5-layer stack of BN in Ab Ba Ac Cb Bc stacking, registry given bottom first, anions in caps by r2SCAN+rVV10 (remark: not checked against measurements) → interlayer binding energy Eb per interface 21.43 meV Å⁻², electrostatic potential difference (vacuum above minus vacuum below) 249.3 mV, perpendicular 2D polarization P⊥ (positive from bottom to top) 2.207 pC/m
parallel-stacked bilayer InSe switched from AbbA BccB to AbbA CaaC by interlayer sliding, -2% in-plane biaxial strain, sites labeled bottom to top, uppercase for anions and lowercase for cations by rev-vdW-DF2 (remark: not checked against measurements; sensitive to the choice of valence shells) → Eb 15.93 meV Å⁻², interlayer sliding barrier 17.28 meV per unit cell, lateral sliding barrier divided by the in-plane cell area 1.276 meV Å⁻², interlayer shear strength 280 MPa
5-layer stack of WSe2 in AbA CaC AbA BcB CaC stacking, registry given bottom first, anions in caps by r2SCAN+rVV10 (remark: not checked against measurements) → interlayer binding energy Eb per interface 21.88 meV Å⁻²